PdAuSn (I4mm, no. 107), copper-for-gold substitution (Cu_Au), 1 in 9 | DFT (r2SCAN) | near-Fermi-level density of states (DOS, window half-width ≈ 0.4 eV): 0.348 states/eV per atom
Cs2NbClI5 (I4mm, no. 107), tellurium-for-chlorine substitution (Te_Cl), 1 in 4 | HISS | near-Fermi-level density of states (DOS, window half-width ≈ 0.4 eV): 0.223 states/eV per atom